| Compound | Symmetry | Method | Hole mass (harmonic mean over directions) [m_e] |
|---|---|---|---|
| hexagonal NaLi2Sb | P63mc, No. 186 | WC | 0.382 |